Q: What does DFT (r2SCAN) give for O diffusing interstitially in Nb2N in P-31m, No. 162 (at the highest saddle for diffusion in three dimensions, O next to 4 Nb and 3 N)?
A: The nearest O–Nb separation is 1.99 angstrom, the nearest O–N separation is 2.39 angstrom, the distance between the O atom and the closest Nb site of the perfect lattice is 1.77 angstrom and the O hop length is 1.81 angstrom.